First-principles data

## La2AgGaS5 (Cmc21)
r2SCAN meta-GGA results
electron effective mass m*: 0.64 mₑ